Calculated properties

galena (PbS) by HSE06 -> calculated band gap 0.75 eV [experiment: band gap = 0.4 eV (298 K)]
Ge2SiN4 in I-42d, +2% biaxial strain in the (001) plane, other dimensions held by HSE06@PBE -> calculated band gap 3.57 eV